First-principles data

SnCs₂BrI₃ (Immm); GGA-PBEsol; harmonic mean of the directional hole effective masses: 0.125 m_0; Voigt–Reuss–Hill shear modulus: 5.08 GPa; Young's modulus (Voigt–Reuss–Hill average): 13.57 GPa; Poisson's ratio (Hill): 0.336; aggregate compressional wave velocity VP: 2.217 km/s
cesium sodium magnesium oxide (CsNaMgO₂) (C2/c); DFT-LDA (remark: doubtful); harmonic mean of the directional hole effective masses: 3.397 m_0
SnZn₂Y₄SiN₈ (Cm); r2SCAN meta-GGA; harmonic mean of the directional hole effective masses: 2.133 m_0
HgCu₂SiTeS₃ (Cm); GGA-PBEsol (remark: doubtful: the gap is so narrow that the bands may be inverted); harmonic mean of the directional hole effective masses: 0.665 m_0
Cs₄La₄SeS₃Te₄ (R3m); GGA-PBEsol; harmonic mean of the directional hole effective masses: 0.575 m_0; Voigt–Reuss–Hill shear modulus: 17.28 GPa; Young's modulus (Voigt–Reuss–Hill average): 43.92 GPa; single-crystal elastic constant C11: 56.83 GPa; single-crystal elastic constant C12: 18.49 GPa; single-crystal elastic constant C13: 20.59 GPa
CdI2-type silicon(IV) sulfide (P3̄m1); GGA-PBEsol; harmonic mean of the directional hole effective masses: 0.474 m_0
ScAsO4 (P21/c); GGA-PBEsol; harmonic mean of the directional hole effective masses: 2.040 m_0; median energy of optical transitions: 8.006 eV
Al2Sn2Si2O11 (P-1); rev-vdW-DF2; harmonic mean of the directional hole effective masses: 3.200 m_0
yttrium sesquiselenide (Y₂Se₃) (C2/c); r2SCAN meta-GGA (remark: doubtful); harmonic mean of the directional hole effective masses: 0.501 m_0
Ag₂MgGeS₄ (I4̄); HSE06 hybrid DFT (remark: doubtful); harmonic mean of the directional hole effective masses: 0.872 m_0
ZrSSe (P2/m), 2D sheet, number of layers: 4; rVV10; harmonic mean of the directional hole effective masses: 0.204 m_0
barium magnesium bismuth fluoride (BaMgBiF) (P4/nmm); r2SCAN meta-GGA (remark: doubtful); harmonic mean of the directional hole effective masses: 0.395 m_0